When the reaction F* + H* → HF(g) (recombinative desorption) at the two atoms of one dimer (Ge-F and Sn-H) on otherwise Cl-covered Ge(001)-2×1 (2.56 nm² cell) is calculated with RPBE//r²SCAN+rVV10 (remark: r2SCAN+rVV10 missed its lab check on barriers), the barrier height is 1.51 eV and the E_b,rev referenced to the adsorbed products is 1.25 eV.